DFT results

Compound; Symmetry; System; Functional; Result
Sb3Se4; -; neutral Sb vacancy (V_Sb) (site 1 of 2) in a sheet, simulation box of 28 atoms; r2SCAN meta-GGA; density of states within about 0.4 eV of the Fermi energy 0.188 states/eV per atom
LiLaGe2; Pnma, no. 62; neutral La vacancy (V_La), simulation box of 32 atoms; r2SCAN meta-GGA; density of states within about 0.4 eV of the Fermi energy 0.221 states/eV per atom
Mg2ScPd3; P4/mmm; neutral Pd vacancy (next to 8 Mg and 6 Pd), 48-atom cell; r2SCAN+D3(BJ); density of states within about 0.4 eV of the Fermi energy 0.399 states/eV per atom
Sr3CaAl8; Cm; neutral Sr vacancy (next to 12 Al, 3 Ca and 1 Sr), 36-atom cell; r2SCAN meta-GGA; density of states within about 0.4 eV of the Fermi energy 0.469 states/eV per atom
Hf2Ta2Se7Te; Pm, no. 6; neutral Ta vacancy (V_Ta) (site 2 of 2), simulation box of 24 atoms; HISS; density of states within about 0.4 eV of the Fermi energy 0.220 states/eV per atom
Fe4Pt3Ni; P4/mmm, no. 123; -; r2SCAN meta-GGA; "density of states within about 0.4 eV of the Fermi energy 0.665 states/eV per atom; DOS spin polarization near E_F -58.17 %; largest on-site spin moment 3.258 μ_B"
Hf2WTiC4; R3m; O substituting for C (next to 3 Hf and 3 W), 1 in 16; GGA-PBEsol; density of states within about 0.4 eV of the Fermi energy 0.214 states/eV per atom
Fe6BSi2; P31m, no. 157; -; DFT-LDA; "density of states within about 0.4 eV of the Fermi energy 0.827 states/eV per atom; DOS spin polarization near E_F -39.40 %; largest on-site spin moment 2.023 μ_B"
Rh15IrPt20; Cm, no. 8; -; GGA-PBEsol; density of states within about 0.4 eV of the Fermi energy 1.537 states/eV per atom
Ir2Co5; R-3m, no. 166; -; r2SCAN meta-GGA; "density of states within about 0.4 eV of the Fermi energy 0.957 states/eV per atom; DOS spin polarization near E_F -57.25 %; largest on-site spin moment 1.977 μ_B"
Sc2Ir3Rh3B4; P2/m; -; r2SCAN meta-GGA; density of states within about 0.4 eV of the Fermi energy 0.381 states/eV per atom
Ta3Mo3C4; P4mm, no. 99; -; r2SCAN meta-GGA; density of states within about 0.4 eV of the Fermi energy 0.499 states/eV per atom
Hf4Zr3C2N5; I4mm; O substituting for C (next to 6 Hf), 25% O; GGA-PBEsol; density of states within about 0.4 eV of the Fermi energy 0.293 states/eV per atom
Zr4Mo4CN7; Pm, no. 6; neutral N self-interstitial (N_i), simulation box of 32 atoms; GGA-PBEsol; density of states within about 0.4 eV of the Fermi energy 0.353 states/eV per atom
HfZrAsP; P63mc, no. 186; substitutional Cl impurity at the P site (Cl_P), substitution level 1/8; r2SCAN meta-GGA; density of states within about 0.4 eV of the Fermi energy 0.310 states/eV per atom
Ti4W4C5; R3m, no. 160; substitutional O impurity at the C site (O_C) (site 2 of 3), substitution level 1/10; GGA-PBEsol; density of states within about 0.4 eV of the Fermi energy 0.499 states/eV per atom
TaWGe; P31m, no. 157; substitutional vanadium impurity at the Ta site, substitution level 1/9; GAM; density of states within about 0.4 eV of the Fermi energy 0.422 states/eV per atom
LaPdGa2Si; C2, no. 5; -; GGA-PBEsol; density of states within about 0.4 eV of the Fermi energy 0.280 states/eV per atom
Mg9In2Sn; P4/mmm, no. 123; -; r2SCAN+D3(BJ); density of states within about 0.4 eV of the Fermi energy 0.352 states/eV per atom
Pb2TiNbO6; P4/mmm; Hf substituting for Ti, 1 in 4; TM; density of states within about 0.4 eV of the Fermi energy 0.300 states/eV per atom
Zr4GeSi; P4/mcc, no. 124; neutral Ge antisite on the Si site (Ge_Si), simulation box of 24 atoms; HSE06 hybrid DFT; density of states within about 0.4 eV of the Fermi energy 0.388 states/eV per atom
Hf3Fe2Ni; P4/mmm, no. 123; substitutional Pd impurity at the Ni site (Pd_Ni), substitution level 1/4; HSE06 hybrid DFT; density of states within about 0.4 eV of the Fermi energy 0.431 states/eV per atom
CrIn2Se4; Imma; -; r2SCAN meta-GGA; "density of states within about 0.4 eV of the Fermi energy 0.290 states/eV per atom; DOS spin polarization near E_F 44.07 %; largest on-site spin moment 3.524 μ_B"
Ni2In2Bi; P3m1, no. 156; neutral Ni self-interstitial (Ni_i), simulation box of 30 atoms; HISS; density of states within about 0.4 eV of the Fermi energy 0.322 states/eV per atom